CsRbSnTe3 (P-1)
functional: r2SCAN+rVV10
electrons per atom (filled shells, Sn 5p): 2.3
electrons per atom (filled shells, Te 5s): 1.8
band centre from the valence band top (filled shells, Te 5s): -9.95 eV
electrons per atom (filled shells, Te 5p): 4.7
band centre from the valence band top (filled shells, Te 5p): -1.17 eV

Lu2CI2 (R-3m)
functional: r2SCAN shifted to the HSE06 gap + SOC
calculated onset above band gap: 0.90 eV
onset of direct absorption at 10 per μm: 1.78 eV
direct absorption at 589 nm: 18 per μm
efficiency of an ideal solar cell 0.5 μm thick by direct absorption: 10.2 %

orthorhombic CsMgH3
functional: r2SCAN
elastic constant (C44): 17.4 GPa
elastic constant (C55): 13.7 GPa
elastic constant (C66): 15.5 GPa

Ba2Fe7O18 (P-1)
functional: r2SCAN+U
energy of formation: -1.47 eV/atom

SrMg9Pd2 (I41/amd)
functional: r2SCAN
volume: 22.3 Å³/atom

Zn3Te2Se (Cc)
functional: HSE06
calculated least direct gap: 2.23 eV
calculated band gap with spin-orbit coupling: 1.99 eV
calculated least direct gap with spin-orbit coupling: 1.99 eV

Ho3CuGeS7 (P63)
functional: r2SCAN
electrons per atom (filled shells, Ho 5d): 1.8
electrons per atom (filled shells, Cu 3d): 9.7
band centre from the valence band top (filled shells, Cu 3d): -1.81 eV
electrons per atom (filled shells, Ge 4s): 1.2
band centre from the valence band top (filled shells, Ge 4s): -10.41 eV
electrons per atom (filled shells, Ge 4p): 2.2

RbCuH2F8 (C2/m)
functional: r2SCAN
mean Bader charge (Rb): 0.94 e
mean Bader charge (Cu): 1.92 e
mean Bader charge (H): 0.75 e
mean Bader charge (F): -0.55 e